Computed values

Q: What does RPBE on rescaled r2SCAN geometries give for the V_Ru–B complex in RuSi (Pm-3m, No. 221) (B next to 2 Si and 4 Ru, host Si displaced off the lattice sites, including the vacancy's formation, B taken from α-rhombohedral B, removed Ru referred to the pure element) (remark: not checked against measurements)?
A: The dissolution energy neglecting zero-point vibrations is 3.73 eV.

Task: estimate the PBE0-D3(BJ) on r2SCAN+rVV10 geometries result for one CO molecule in carbon-doped oxide (SiCOH) with one CH3 per Si (amorphous Si22C22O33H66 model) (min.-energy site, 1 cell, d(center–nearest atom) = 2.07 Å in pristine glass, min. contact d(O···H) = 2.52 Å) (remark: not checked against measurements; the glass is a bond-switching model).
Answer: incorporation energy E_inc (free-gas reference, negative means bound) -0.19 eV

Task: estimate the DFT-r2SCAN result for a Ni-on-Ti substitution in TiAl3 (I4/mmm, No. 139) (remark: not checked against measurements).
Answer: dissolution energy of Ni with elemental bulk Ni and Ti as reference states 1.41 eV

Q: What does rev-vdW-DF2 on r2SCAN+rVV10 geometries give for one NH3 molecule in borophosphosilicate glass with three B and two P to 14 Si (modelled as Si28B6P4O75) (at one cell's lowest site, centred 2.2 Å from the nearest atom of the undisturbed glass, closest contact N to B 1.69 Å) (remark: not checked against measurements; the glass is a bond-switching model; a structure isn't fully relaxed)?
A: The incorporation energy E_inc (free-gas reference, negative means bound) is -0.93 eV.